Computed values

Q: What does GAM give for Sc4PdIn3 intermetallic (space group P4/mmm, tetragonal)?
A: The density of electronic states g(E) within roughly 0.2 eV on either side of the Fermi level is 0.830 states/eV per atom.

Q: What does GGA-PBEsol give for the (001) surface of Mg2PdAu8 (space group C2/m) (12.4 Å film)?
A: The density of electronic states g(E) within roughly 0.2 eV on either side of the Fermi level is 0.303 states/eV per atom.

Task: estimate the GGA-PBEsol result for Zr4Sb2AsP(11-20) surface (space group P-3m1, trigonal) (t_film = 5.7 Å).
Answer: density of electronic states g(E) within roughly 0.2 eV on either side of the Fermi level 0.403 states/eV per atom

Task: estimate the r²SCAN+SOC result for Nb4Pt intermetallic (space group Fmmm, orthorhombic).
Answer: density of electronic states g(E) within roughly 0.2 eV on either side of the Fermi level 1.037 states/eV per atom

Q: What does AM05 give for the (11-20) surface of titanium rhodium carbide Ti2RhC (space group R-3m, rhombohedral) (t_film = 7.4 Å)?
A: The density of electronic states g(E) within roughly 0.2 eV on either side of the Fermi level is 0.768 states/eV per atom.

Q: What does HSE give for Sc2Co2Si (space group Immm)?
A: The density of electronic states g(E) within roughly 0.2 eV on either side of the Fermi level is 0.606 states/eV per atom.

Q: What does GGA-PBEsol give for the (010) surface of FeNi5 intermetallic (space group Cmmm, orthorhombic) (t_film = 15.6 Å)?
A: The density of electronic states g(E) within roughly 0.2 eV on either side of the Fermi level is 0.953 states/eV per atom and the maximum local spin moment is 2.806 μ_B.

Task: estimate the vdW-DF-cx result for Sc2HfIr3 intermetallic (space group P4/mmm, tetragonal).
Answer: density of electronic states g(E) within roughly 0.2 eV on either side of the Fermi level 0.382 states/eV per atom

Q: What does r²SCAN+D3(BJ) give for the (100) surface of V2Pd intermetallic (space group P4/nmm, tetragonal) (t_film = 4.4 Å)?
A: The density of electronic states g(E) within roughly 0.2 eV on either side of the Fermi level is 0.885 states/eV per atom.

Q: What does r²SCAN give for a slab model of the (001) surface of WCr2 intermetallic (around 13 angstroms thick, outermost chromium swapped out for manganese)?
A: The density of electronic states g(E) within roughly 0.2 eV on either side of the Fermi level is 0.692 states/eV per atom.

Q: What does OFR2 give for a 2D sheet of niobium tungsten selenide Nb3WSe8 (space group Cm, monoclinic) (1-layer)?
A: The density of electronic states g(E) within roughly 0.2 eV on either side of the Fermi level is 0.547 states/eV per atom.

Q: What does r²SCAN+SOC give for the (10-10) surface of Mg6Pt2Ag (space group P-3m1) (4.0 Å film) (remark: doubtful)?
A: The density of electronic states g(E) within roughly 0.2 eV on either side of the Fermi level is 0.384 states/eV per atom.

Q: What does rev-vdW-DF2 give for Ti4AuAsN2(11-20) surface (space group P-6m2, hexagonal) (t_film = 6.1 Å)?
A: The density of electronic states g(E) within roughly 0.2 eV on either side of the Fermi level is 0.603 states/eV per atom.

Q: What does LDA give for RhBi4 intermetallic (space group P4/nbm, tetragonal)?
A: The density of electronic states g(E) within roughly 0.2 eV on either side of the Fermi level is 0.552 states/eV per atom.

Task: estimate the HSE result for Ta4W2Mo3 intermetallic (space group P-3m1, trigonal).
Answer: density of electronic states g(E) within roughly 0.2 eV on either side of the Fermi level 0.535 states/eV per atom

Q: What does GGA-PBEsol give for the (110) surface of VPd2Cu (space group P4/mmm) (7.7 Å film)?
A: The density of electronic states g(E) within roughly 0.2 eV on either side of the Fermi level is 0.915 states/eV per atom.

Q: What does WC give for the hafnium silicide Hf3Si (space group I4/mmm, tetragonal)?
A: The density of electronic states g(E) within roughly 0.2 eV on either side of the Fermi level is 0.750 states/eV per atom and the mean Fermi velocity ⟨vF⟩ is 3.524 10⁵ m/s.

Task: estimate the r²SCAN result for the (10-11) surface of VW8Mo4 intermetallic (space group R-3m, rhombohedral) (t_film = 11.4 Å).
Answer: density of electronic states g(E) within roughly 0.2 eV on either side of the Fermi level 0.663 states/eV per atom

Q: What does HSE give for a slab model of the (110) surface of Ba3Ag5 intermetallic (around 9 Å in thickness)?
A: The density of electronic states g(E) within roughly 0.2 eV on either side of the Fermi level is 0.500 states/eV per atom.

Task: estimate the TM result for a (101) film of Hf5AlPb2 (about 7 Å thick, with Ge for the outermost Pb).
Answer: density of electronic states g(E) within roughly 0.2 eV on either side of the Fermi level 0.987 states/eV per atom

Q: What does r²SCAN give for the (100) surface of SrRh2Sn2 intermetallic (space group P4/nmm, tetragonal) (t_film = 4.5 Å)?
A: The density of electronic states g(E) within roughly 0.2 eV on either side of the Fermi level is 0.465 states/eV per atom.

Task: estimate the SCAN+rVV10 result for the (11-20) surface of aluminum tin sulfide AlSnS2 (space group R-3m, rhombohedral) (t_film = 6.9 Å).
Answer: density of electronic states g(E) within roughly 0.2 eV on either side of the Fermi level 0.203 states/eV per atom

Task: estimate the HISS result for the (100) surface of HfTaNb intermetallic (space group I4mm, tetragonal) (t_film = 8.4 Å).
Answer: density of electronic states g(E) within roughly 0.2 eV on either side of the Fermi level 0.838 states/eV per atom

Task: estimate the WC result for the (101) surface of NbRh intermetallic (space group P4/mmm, tetragonal) (t_film = 11.4 Å) (remark: doubtful: the cells may differ in a second way, such as a distortion that only some of them made, so their differences needn't come from the stated change).
Answer: density of electronic states g(E) within roughly 0.2 eV on either side of the Fermi level 0.712 states/eV per atom

Task: estimate the WC result for the (100) surface of zirconium cobalt germanide ZrCoGe (space group P4/nmm, tetragonal) (t_film = 5.7 Å).
Answer: density of electronic states g(E) within roughly 0.2 eV on either side of the Fermi level 0.722 states/eV per atom

Q: What does GGA-PBEsol give for SrPdZnGa2 intermetallic (space group I-4m2, tetragonal)?
A: The density of electronic states g(E) within roughly 0.2 eV on either side of the Fermi level is 0.532 states/eV per atom, the Voigt–Reuss–Hill shear modulus is 19.56 GPa, the Young's modulus (Voigt–Reuss–Hill average) is 53.68 GPa, the second-order elastic constant C11 is 112.6 GPa, the second-order elastic constant C12 is 27.80 GPa and the second-order elastic constant C13 is 65.53 GPa.

Q: What does HSE03 give for CrRh3 intermetallic (space group P-6m2, hexagonal)?
A: The density of electronic states g(E) within roughly 0.2 eV on either side of the Fermi level is 0.764 states/eV per atom and the mean Fermi velocity ⟨vF⟩ is 5.072 10⁵ m/s.

Q: What does HSE give for the (110) surface of MgScCu2 (space group Fm-3m) (4.5 Å film)?
A: The density of electronic states g(E) within roughly 0.2 eV on either side of the Fermi level is 0.789 states/eV per atom.

Q: What does HSE give for the (110) surface of silver zinc telluride AgZnTe2 (space group I-42d, tetragonal) (t_film = 4.4 Å)?
A: The density of electronic states g(E) within roughly 0.2 eV on either side of the Fermi level is 0.667 states/eV per atom.

Task: estimate the GGA-PBEsol result for the (010) surface of Ag4Al5 (space group P-1) (8.5 Å film).
Answer: density of electronic states g(E) within roughly 0.2 eV on either side of the Fermi level 0.299 states/eV per atom

Task: estimate the GGA-PBEsol result for the (110) surface of Y3Zn2Ga intermetallic (space group P4/mmm, tetragonal) (t_film = 7.5 Å).
Answer: density of electronic states g(E) within roughly 0.2 eV on either side of the Fermi level 0.784 states/eV per atom

Q: What does r²SCAN give for the (001) surface of Ti4GaS8 (space group F-43m) (14.8 Å film)?
A: The density of electronic states g(E) within roughly 0.2 eV on either side of the Fermi level is 0.649 states/eV per atom.